[HSE06] cubic V3 W1 (1 1 0) [Fm-3m], slab thickness = 10.6 Å: density of states within about 0.2 eV of the Fermi level = 0.886 states/eV per atom
[HSE06] monoclinic Cd1 S2 Se2 Zn3 (0 1 0) [Cm], slab thickness = 5.9 Å: electron affinity = 3.47 eV
[PBEsol] monoclinic Ta1 W5 (1 1 0) [C2/m], slab thickness = 9.0 Å: work function = 4.18 eV
[WC] orthorhombic tellurium (Te) [P212121], (0 1 0)-oriented surface, slab thickness = 8.5 Å: electron affinity = 4.31 eV; vs measured: Te (hexagonal, P3121): electron affinity = 4.44 eV
[HISS] V2AlC MAX phase [P63/mmc]: density of states within about 0.4 eV of the Fermi level = 0.421 states/eV per atom
[r2SCAN+SOC] tetragonal Au2 Ca1 Si2 (1 0 0) [I4/mmm], slab thickness = 12.9 Å: density of states within about 0.2 eV of the Fermi level = 0.371 states/eV per atom
[HSE06] tetragonal Pb4 S1 Se2 Te1 (1 1 0) [P4/mmm], slab thickness = 12.3 Å: calculated smallest direct gap = 1.236 eV
[TM] CaIn6Sn [P4/mmm] (remark: doubtful): density of states within about 0.4 eV of the Fermi level = 0.442 states/eV per atom
[LDA] orthorhombic Ag2 Ge1 Hg1 Se2 Te2 (1 1 0) [Fmm2], slab thickness = 15.3 Å: electron affinity = 4.76 eV
[r2SCAN] orthorhombic Al2 Ga3 In1 P6 [Pmm2], S at the P position (site 6 of 6), doped with 16.7% sulfur: lattice constant a = 3.926 Å, lattice constant b = 3.992 Å, lattice constant c = 16.25 Å, mean distance from the doped site to its 4 nearest neighbours = 2.384 Å, change in volume per atom = 0.274 %
[PET-OMAD-S (machine-learned potential)] monoclinic Cd1 S5 Se1 Zn5 [P2]: shear modulus (Hill average) = 29.39 GPa, Young's modulus (Hill average) = 77.41 GPa, highest zone-centre vibration of the computed cell = 320.6 cm⁻¹, energy of mixing from Zn6S5Se and Cd6S5Se in the C222 structure = 8.274 meV/atom, Poisson's ratio (Hill average) = 0.317, longitudinal speed of sound in a polycrystal = 4.903 km/s
[r2SCAN] tetragonal Pd1 Si2 Ti2 [P4/mbm]: density of states within about 0.2 eV of the Fermi level = 0.483 states/eV per atom